First-principles data

r2SCAN meta-GGA gives β-tin Si (remark: doubtful: it includes the strain energy of another functional's geometry) an E − E(diamond structure) of 429.4 meV atom⁻¹.